Calculated properties

At the RPBE-D3//r2SCAN+rVV10 level, SiH3(NiPr2)/a-InGaZnO4, clean amorphous surface (intact molecule, surface coverage 0.86 nm^-2) (remark: not checked against measurements; partly dissociated, with a bond stretched by over 18%; one small patch, and a learned potential made the glass; at best metastable, as a reacted form is lower in r2SCAN+rVV10; a bond of the surface opens) shows an E_ad (negative values indicate attraction to the surface) of -1.37 eV.

According to one-shot HSE06 on r2SCAN+rVV10 orbitals and geometries, a free-standing (101) slab of polar orthorhombic (Pca21) HfO2 with 8 cation layers (polar c axis, 2 O replaced with F (2 F per O) on each face of a 36 Å² surface cell) (remark: not checked against measurements; it may have no barrier to the lower form; only metastable; the k-mesh can miss a band edge) has an electron affinity E_vac − E_C (bulk E_C, surface with positive bound polarization charge) of 2.98 eV and an electron affinity of the P− face measured from the bulk E_C of 4.62 eV.

According to DFT-r2SCAN, interstitial Sb in a-SiCN:H with 39 at.% H (energetically preferred site of each cell, arithmetic mean over cells) (remark: not checked against measurements; the glass is a bond-switching model) has a donor level (+/0) above E_v of 1.04 eV and an acceptor level (0/-) above E_v of 2.15 eV.

According to HSE06 on r2SCAN+rVV10 geometries, polar orthorhombic (Pca21) HfO2 with V on 6.25% of the cation sites and N on 3.12% of the anion sites (stress-free, one quasi-random Hf30V2O62N2 cell) (remark: not checked against measurements) has a calculated bandgap (counting any defect levels) of 3.69 eV.

According to rev-vdW-DF2 on r2SCAN+rVV10 geometries, one H2O molecule in organosilicate glass (SiCOH) with 25% of its bridges as Si-CH2-Si (Si32C16O48H32 model) (bottleneck of one cell, ring = 8 Si + 2 C + 6 O, d(bottleneck center–nearest atom) = 1.51 Å in the unperturbed host, guest–host d_min = 1.78 Å for H···O) (remark: not checked against measurements; the glass is a bond-switching model) has an overall permeation barrier along the optimal minimum-energy path (MEP) through the glass, referenced to the isolated gas species of 0.18 eV and an activation energy for diffusion, from the most stable site to the top of the easiest path through the glass of 0.61 eV.

At the rev-vdW-DF2 level, H adatom on the Ru(10-15) surface with an initial O areal density of 8.9 nm⁻² (lateral cell area: 1.35 nm²) (remark: this method missed its lab check on clean surfaces; the search may have missed a lower arrangement of the layer) shows a H2(g)-referenced formation energy of -0.18 eV and a change in adsorption energy relative to the clean surface (positive = weaker binding) of 0.46 eV.

At the DFT-r2SCAN level, an O atom (bonded to 3 In and 1 Zn; 2.85 Å from the defect) at an O vacancy (charge 0; the missing O was bonded to 3 In; nearest metals In at 1.4 Å, In at 2.1 Å, In at 2.4 Å, In at 3.3 Å and In at 3.3 Å) in amorphous oxide of In and Zn in the atomic ratio 2:1 (remark: not checked against measurements; a learned potential made the glass; with the core hole its sign may differ) shows an initial-state O 1s core-level shift (CLS) from the mean O binding energy in the defect-free film of 0.61 eV and an initial-state O 1s core-level binding energy shift relative to the same atom in the defect-free structure of 0.01 eV.

At the rev-vdW-DF2 level, the band of the symmetric C-H stretch of CH3 bonded to N (4 modes per cell) at the reacting site before the step O-Hf(C5H5)(NMe2)2* → O-HfH(C5H5)(NMe2)* + MeN=CH2 (earlier: HfCp(NMe2)3 binds at O-H and loses NMe2 as HNMe2) on α-cristobalite SiO2(101) with 4.9 single silanols per nm² (1.6 nm² cell) (remark: not checked against measurements) shows an infrared intensity per cell for polarization perpendicular to the surface of 45 km/mol.